First-principles data

r²SCAN+rVV10 gives HgGe2Bi2 (space group I4_1/amd) a density of 7.89 g cm⁻³, an energy relative to competing phases of 234 meV atom⁻¹, an E_coh of 2.56 eV atom⁻¹ and a DOS at EF of 0.23 per eV per atom. r²SCAN predicts that Pt2MoO7 (space group P-1) has a density of 9.02 g cm⁻³, an energy relative to competing phases of 42 meV atom⁻¹ and an E_coh of 4.82 eV atom⁻¹. r²SCAN predicts that Ge2WO5 (space group P-1) has a density of 7.22 g cm⁻³, an energy relative to competing phases of 80 meV atom⁻¹ and an E_coh of 5.51 eV atom⁻¹. r²SCAN predicts that FeRu (space group P63/mmc) has a density of 10.09 g cm⁻³, an energy relative to competing phases of 205 meV atom⁻¹, an E_coh of 5.28 eV atom⁻¹ and a DOS at EF of 1.00 per eV per atom.